Calculated properties

## AsSeS (I2_12_12_1)
r²SCAN results
crystallographic density Dx: 3.38 g/cc
cohesive energy (E_coh): 2.85 eV atom⁻¹

## KNaLaTaO5 (P4/nmm)
r²SCAN results
crystallographic density Dx: 5.51 g/cc
ΔE vs. competing phases: -22 meV atom⁻¹
cohesive energy (E_coh): 6.11 eV atom⁻¹

## Ru2SiS4 (Fd-3m)
r²SCAN results
crystallographic density Dx: 5.05 g/cc
ΔE vs. competing phases: 294 meV atom⁻¹
cohesive energy (E_coh): 4.57 eV atom⁻¹

## LuNiAl (Pnma)
r²SCAN results
crystallographic density Dx: 8.50 g/cc
ΔE vs. competing phases: -14 meV atom⁻¹
cohesive energy (E_coh): 4.83 eV atom⁻¹
DOS at the Fermi level: 0.42 per eV per atom

## VBO4 (C222_1)
r²SCAN results
crystallographic density Dx: 2.53 g/cc
cohesive energy (E_coh): 6.19 eV atom⁻¹

## CaZn2As2 (P-3m1)
r²SCAN results
crystallographic density Dx: 5.12 g/cc
ΔE vs. competing phases: -95 meV atom⁻¹
cohesive energy (E_coh): 2.96 eV atom⁻¹
measured: density 5.06 g/cm³ (CaAl2Si2 type, X-ray density, X-ray diffraction)

## La2Ni4Zn3 (R-3m)
PBE results
crystallographic density Dx: 7.78 g/cc
ΔE vs. competing phases: 75 meV atom⁻¹
cohesive energy (E_coh): 3.72 eV atom⁻¹
DOS at the Fermi level: 0.66 per eV per atom

## LiAlF4 (Pnc2)
r²SCAN results
crystallographic density Dx: 3.19 g/cc
cohesive energy (E_coh): 5.08 eV atom⁻¹

## Cs2AgSnAs2Cl (I-4m2)
r²SCAN results
crystallographic density Dx: 5.11 g/cc
ΔE vs. competing phases: 80 meV atom⁻¹
cohesive energy (E_coh): 2.89 eV atom⁻¹
DOS at the Fermi level: 0.18 per eV per atom

## TlSbTeSe (Pm)
r2SCAN+rVV10 results
crystallographic density Dx: 7.04 g/cc
ΔE vs. competing phases: 13 meV atom⁻¹
cohesive energy (E_coh): 2.89 eV atom⁻¹

## Sr2Cu2O5 (P2/m)
PBEsol results
crystallographic density Dx: 5.82 g/cc
DOS at the Fermi level: 0.46 per eV per atom

## LuCuO2 (P63/mmc)
r²SCAN results
crystallographic density Dx: 7.76 g/cc
ΔE vs. competing phases: 27 meV atom⁻¹
cohesive energy (E_coh): 6.05 eV atom⁻¹

## VO2 (R-3)
r²SCAN results
crystallographic density Dx: 3.58 g/cc
ΔE vs. competing phases: 129 meV atom⁻¹
cohesive energy (E_coh): 5.96 eV atom⁻¹
measured: VO2 (P21/c): cohesive energy 5.96 eV per atom (heats of formation); VO2 (monoclinic, P21/c): density 4.65 g/cm³ (X-ray density)

## NiHf2Te2 (P-3m1)
r2SCAN+rVV10 results
crystallographic density Dx: 8.98 g/cc
cohesive energy (E_coh): 5.13 eV atom⁻¹
DOS at the Fermi level: 0.833 per eV per atom

## AgYTe2 (P-42_1m)
PBE results
crystallographic density Dx: 6.26 g/cc
ΔE vs. competing phases: -7 meV atom⁻¹
cohesive energy (E_coh): 3.82 eV atom⁻¹
measured: density 6.45 g/cm³ (tetragonal, AgGdTe2 type, X-ray)

## Mn2RuP2 (P4_2/nmc)
PBE results
crystallographic density Dx: 6.92 g/cc
ΔE vs. competing phases: 76 meV atom⁻¹
cohesive energy (E_coh): 4.78 eV atom⁻¹
DOS at the Fermi level: 0.67 per eV per atom